{"formula": "Sr4Mg4SnPb3", "sg": "Pm", "xc": "PET-OMAD-S (machine-learned potential)", "cell volume per atom [A^3/atom]": 30}
{"formula": "Ga2Te5 (digallium pentatelluride)", "sg": "#36", "case": "+0.8% uniaxial strain parallel to [100]", "xc": "HSE06+D3", "a [angstrom]": 4.182, "lattice parameter b [angstrom]": 16.12, "c-axis lattice parameter [angstrom]": 13.61, "mass density [g/cm³]": 5.627, "average nearest-neighbour interatomic distance [angstrom]": 2.662, "distance from gallium to the closest atom in its first coordination shell [angstrom]": 2.568, "measured": "unstrained Ga2Te5 (tetragonal, I4/m): density = 5.85 g/cm³ (single crystal, directly measured density)"}
{"formula": "Ta2Nb3Ti2", "sg": "#166", "xc": "DFT (r2SCAN)", "cell volume per atom [A^3/atom]": 18}
{"formula": "ordered Sc0.75Al0.25N", "sg": "#10", "case": "(100) in-plane biaxial strain of +1.5%, no out-of-plane cell relaxation", "xc": "DFT (r2SCAN)", "ΔE vs. the undeformed cell [meV/atom]": 7.412, "avg. in-plane stress (+ = tension) [GPa]": 7.569}
{"formula": "Sc2Ag2Cu2InSn", "sg": "P-4m2", "xc": "DFT (r2SCAN)", "remark": "doubtful: the k-mesh, or the interpolation on it, may be too coarse", "a [angstrom]": 4.669, "c-axis lattice parameter [angstrom]": 6.511}
{"formula": "fcc Ar", "sg": "Fm-3m", "xc": "rVV10", "shear modulus (VRH average) [GPa]": 2.55, "Young's modulus E in the Hill approximation [GPa]": 6.55, "elastic modulus C11 [GPa]": 6.91, "elastic modulus C12 [GPa]": 4.14, "elastic modulus C44 [GPa]": 3.83, "measured": "shear modulus = 1 GPa (solid, 76.8 K, Hill average of single-crystal elastic constants), Young's modulus = 2.6 GPa (solid, 76.8 K, Hill average of single-crystal elastic constants), C11 = 2.33 GPa (fcc, single crystal, 82 K, Brillouin scattering), C12 = 1.37 GPa (solid, single crystal, 80 K), C44 = 2.25 GPa (fcc, 10 K)"}
{"formula": "SrAg2BiF8", "sg": "#2", "xc": "SevenNet-l3i5 (machine-learned potential)", "K0 [GPa]": 48}
{"formula": "ZrSnPtSe6", "sg": "#156", "case": "biaxially strained by +1% in the (0001) plane", "xc": "rVV10", "computed VBM–CBM gap [eV]": 0.0}